Simulation summary

r²SCAN+rVV10 run on (2×2)-O_hcp/Ru(0001) at θ_O = 0.25, surface Ru atom (bonded to O and 9 Ru, and to Br of the adsorbate; 1.1 Å below the adsorbate-free surface's top heavy atom; one of 3 alike) beside reacted TiBr4 (split into Br3Ti (on O and Ru) and Br (on Ru)), coverage 0.99 per nm² (remark: other products may be lower) finished: r(Ru-O) = 2.00 Å, minimum Ru–Ru bond length = 2.59 Å, maximum bond distance r_max(Ru–Ru) = 2.82 Å, interatomic distance of the Ru-Br bond (substrate to adsorbate) = 2.60 Å